- CaMn2Bi2 in P-3m1, #164: r2SCAN+rVV10 highest hole effective mass in any crystal direction 1.13 mₑ, VB1–VB2 splitting at the VBM 0.00 eV, closest approach in energy of the next band to the lowest conduction band in the vicinity of the CBM 0.54 eV, minimum splitting between the top two valence bands near the VBM 0.00 eV
- α-ZrNCl in Pmmn: a calculation of effective masses (r2SCAN on HSE06+D3's structure, without spin-orbit coupling) highest hole effective mass in any crystal direction 28.25 mₑ, valence-band DOS effective mass 1.48 mₑ, VB1–VB2 splitting at the VBM 0.98 eV, minimum splitting between the top two valence bands near the VBM 0.95 eV
- ZrSe2S in P21/m: r2SCAN+rVV10 highest hole effective mass in any crystal direction 10.14 mₑ, VB1–VB2 splitting at the VBM 0.14 eV, closest approach in energy of the next band to the lowest conduction band in the vicinity of the CBM 0.14 eV, minimum splitting between the top two valence bands near the VBM 0.01 eV, mean in-plane effective mass of electrons me* 0.23 mₑ
- CaSnN2 in R-3m, #166: r2SCAN highest hole effective mass in any crystal direction 0.89 mₑ, VB1–VB2 splitting at the VBM 0.48 eV, closest approach in energy of the next band to the lowest conduction band in the vicinity of the CBM 2.24 eV, minimum splitting between the top two valence bands near the VBM 0.00 eV